Calculated properties

Task: estimate the HSE06 with independent particles, at long wavelengths result for Cu1 Ge1 In1 Se4 (I-4).
Answer: Δn(ω→0) (IPA on HSE06 bands) 0.035 and static refractive index (HSE06, independent-particle approximation) 2.70

Task: estimate the r²SCAN+rVV10 result for As1 In3 P2 (Cc).
Answer: mass density 5.06 g cm⁻³, E_compound − E_competing phases 2 meV atom⁻¹ and E_coh 3.37 eV atom⁻¹

Q: What does r²SCAN give for Fe2 N1 Nb4 (Fd-3m)?
A: The maximum on-site magnetic moment is 2.53 Bohr magnetons, the saturation magnetisation μ_0M_s is 0.56 T, the abs((N_↑ − N_↓)/(N_↑ + N_↓)) at EF is 49 % and the energy gain of the FM state over the most stable alternative spin configuration is 93 meV per magnetic atom.

Task: estimate the r²SCAN+rVV10 result for the (105) surface of reidite (ZrSiO4) (I41/a).
Answer: surface formation energy 1.8 J m⁻²

Task: estimate the a photodiode's simulation (drift-diffusion, with HSE06's gap and AMSET on r²SCAN's bands) result for Ge2 O1 S6 Sr2 Zn1 (P-42_1m) (remark: for evenly absorbed light, since the calculation absorbs none).
Answer: photodiode 3 dB bandwidth 0.50 GHz and saturation photocurrent per unit area 95.2 A/cm²

Q: What does HSE give for Ga4 Se7 Sr1 (Pc) (carriers: electrons)?
A: The smallest principal electron effective mass (HSE06) is 0.16 m_0, the HSE06 conduction-band effective mass in the heavy-mass direction is 0.32 m_0, the assured conduction-band density of states effective mass at the HSE06 level is 0.20 m_0, the HSE06 Fermi surface complexity factor for electrons is 1, the assured electron Fermi-surface complexity factor Nv*K* at the HSE06 level is 1 and the smallest HSE06 direct gap between the first and second conduction bands near the band edge is 0.20 eV.

Q: What does r²SCAN+U+rVV10 give for SrCu3Sn4O12 (Im-3)?
A: The net magnetization is 0.1 Bohr magnetons per atom.

Task: estimate the r²SCAN+rVV10, with independent particles result for In5 Te6 (C2/m).
Answer: Im(ñ) of the film at 193 nm 1.69 and Re(ñ) of the film at 193 nm 1.34

Q: What does HSE06+D3 give for Cs2 Ge1 Te4 (Pnma)?
A: The theoretical Eg^dir is 0.99 eV, the mass density is 5.42 g cm⁻³ and the E_compound − E_competing phases is -18 meV atom⁻¹.
Measurements on Cs2 Ge1 Te4 (orthorhombic) find a density of 5.06 g/cm³ (single crystal, X-ray density from lattice parameters).

Q: What does r²SCAN give for the (001) surface of Ag2 As1 Cu1 S4 (I-4) (remark: may be polar)?
A: The surface formation energy is 0.8 J m⁻².

Q: What does PBE0 give for Dy2Pt2O7 (Fd-3m) (remark: 4f levels left out)?
A: The theoretical band gap is 3.9 eV.

Q: What does r²SCAN+D4 give for Br1 Tb1 (R-3m) (remark: 4f moments left out)?
A: The net magnetization is 0.0 Bohr magnetons per atom.